Simulation summary

Within r2SCAN meta-GGA, substitutional Ru on Co sites at the CoSi(001)/TiN(111) interface (B20 CoSi, Ti-terminated TiN) (area per solute 1.15 nm², supercell with 6:15 surface cells, rotation angle 0°, in-plane strains in TiN of 1.5% and -2.4%) (remark: this method missed its lab check; an idealized interface, with no sites tried inside the TiN; r2SCAN probably overstates its magnetism; the host has moments that may be an artifact; the interface was relaxed in a higher electronic state; the conductor would break within itself first) is found to have a Rice-Wang change in the work of separation per solute atom (negative if embrittling) (solute on the CoSi fracture surface) of 0.34 eV and a change in the work of separation per area (solute on the CoSi fracture surface) of 0.05 J/m².
S in place of Ti at the coincidence-lattice heterointerface of C54 TiSi<sub>2</sub>(001) and N-terminated TiN(111) (one solute per 1.38 nm² of interface, 7:19 surface-cell match, rotation angle 4.2°, TiN under -3.1% and -3.6% in-plane strain, a shortest, c longest) was studied in RPBE (remark: the same calculation in r2SCAN missed its lab check; an idealized interface, with no sites tried inside the TiN; may depend strongly on the coverage; the host has moments that may be an artifact; the conductor would break within itself first; the fracture surfaces are metastable), where its Rice-Wang change in the work of separation per solute atom (negative if embrittling) (solute on the TiSi2 fracture surface) equals -3.60 eV.
IrAl (CsCl prototype), Σ3 (112)[1-10] symmetric tilt grain boundary, Mo on Ir site (solute coverage of one atom per 0.88 nm²) was studied in DFT (PBEsol) (remark: not checked against measurements), where its Rice-Wang change in the work of separation per solute atom (negative if embrittling) (solute left where the cleavage finds it) equals 1.13 eV.
Ta replacing Cu at the (112)[1-10] STGB in θ-CuAl<sub>2</sub> (solute coverage of one atom per 0.83 nm²) was studied in DFT (PBEsol) (remark: not checked against measurements; may depend strongly on the coverage; the fracture surfaces are metastable), where its Rice-Wang change in the work of separation per solute atom (negative if embrittling) (solute left where the cleavage finds it) equals 0.94 eV.
Within RPBE, Mg at the coincidence interface of Rh(111) with β-Si3N4(0001) (one solute atom per 1.56 nm², matched at 25:3 surface cells, rotated by 30°, Si3N4 strained by 2% and 2%) (remark: the same calculation in r2SCAN missed its lab check; an idealized interface, with no sites tried inside the Si3N4; the fracture surfaces are metastable) is found to have a Rice-Wang change in the work of separation per solute atom (negative if embrittling) (solute on the Rh fracture surface) of 0.06 eV.
Within r2SCAN meta-GGA, tin substituted for titanium at the (113) twin boundary in C54-structured TiSi<sub>2</sub> (area per solute 0.72 nm², axis convention a < b < c) (remark: not checked against measurements; the fracture surfaces are metastable) is found to have a Rice-Wang change in the work of separation per solute atom (negative if embrittling) (solute left where the cleavage finds it) of -1.51 eV, a change in the work of separation per area (solute left where the cleavage finds it) of -0.34 J/m² and a free-surface segregation energy from a substitutional site in bulk TiSi2 (negative if bound) (solute left where the cleavage finds it) of -3.58 eV.
Within RPBE, La at the coincidence interface of Cu(111) with β-Si3N4(0001) (one solute atom per 0.50 nm², matched at 9:1 surface cells, rotated by 0°, Si3N4 strained by -0.3% and -0.3%) (remark: the same calculation in r2SCAN missed its lab check; an idealized interface, with no sites tried inside the Si3N4; the conductor would break within itself first; the fracture surfaces are metastable) is found to have a Rice-Wang change in the work of separation per solute atom (negative if embrittling) (solute on the Cu fracture surface) of -0.14 eV.
Within DFT (PBEsol), phosphorus segregated at the Rh(111)∥TiN(001) coincidence interface (area per solute 1.00 nm², supercell with 16:11 surface cells, rotation angle 4.3°, in-plane strains in TiN of 2.4% and -0.8%) (remark: the same calculation in r2SCAN missed its lab check; an idealized interface, with no sites tried inside the TiN) is found to have a Rice-Wang change in the work of separation per solute atom (negative if embrittling) (solute on the Rh fracture surface) of -0.57 eV.
the (10-12) twin boundary in WC-type TaN with interstitial H (solute coverage of one atom per 0.69 nm²) was studied in RPBE (remark: not checked against measurements), where its Rice-Wang change in the work of separation per solute atom (negative if embrittling) (solute left where the cleavage finds it) equals -0.70 eV.
Within RPBE, Bi solute atom in the [001]-tilt Σ5 (210) symmetric grain boundary of bcc Mo (solute coverage of one atom per 0.89 nm²) (remark: only its sign in r2SCAN was checked against measurements) is found to have a Rice-Wang change in the work of separation per solute atom (negative if embrittling) (solute left where the cleavage finds it) of -2.23 eV.
In segregant at the Ti-terminated Ru(0001)/TiN(111) coincidence interface (area per solute 1.01 nm², supercell with 16:13 surface cells, rotation angle 13.9°, in-plane strains in TiN of 0.3% and 0.3%) was studied in RPBE (remark: the same calculation in r2SCAN missed its lab check; an idealized interface, with no sites tried inside the TiN; the conductor would break within itself first), where its Rice-Wang change in the work of separation per solute atom (negative if embrittling) (solute on the Ru fracture surface) equals -1.63 eV.
Zr substituting for Co at the coincidence interface of Si-terminated CoSi<sub>2</sub>(111) with Ta-terminated WC-type TaN(0001) (area per solute 0.86 nm², supercell with 7:12 surface cells, rotation angle 10.9°, in-plane strains in TaN of -2.2% and -2.2%) was studied in r2SCAN meta-GGA (remark: this method missed its lab check; an idealized interface, with no sites tried inside the TaN; the conductor would break within itself first), where its Rice-Wang change in the work of separation per solute atom (negative if embrittling) (solute on the CoSi2 fracture surface) equals -0.24 eV and its change in the work of separation per area (solute on the CoSi2 fracture surface) equals -0.04 J/m².